Crystal & Symmetry & Functional & Result \\
\hline
CaAu2O4 & I41/a & DFT (r2SCAN) & elastic constant (C16) 18.2 GPa \\
C$_{16}$H$_{12}$BF$_4$FeNO$_2$ & P$\bar{1}$ & r2SCAN+rVV10 & electrons per atom (filled shells, B 2p) 0.8; band centre from the valence band top (filled shells, B 2p) -6.13 eV; electrons per atom (filled shells, C 2p) 2.7; band centre from the valence band top (filled shells, C 2p) -4.78 eV; electrons per atom (filled shells, O 2p) 4.4; band centre from the valence band top (filled shells, O 2p) -6.15 eV \\
Zn2SnCl6 & C2/c & r2SCAN+rVV10 & volume 26.4 Å³ per atom \\
FeNi$_2$Ir$_3$ & C2/m & DFT (r2SCAN) & field gradient Vzz (Fe) -3.65 ×10²¹ V/m²; field gradient's asymmetry (Fe) 0.98; field gradient Vzz (Ni) -1.20 ×10²¹ V/m²; field gradient's asymmetry (Ni) 0.17; quadrupole coupling size (Ni) 4.70 MHz; highest NQR line (Ni) 2.36 MHz \\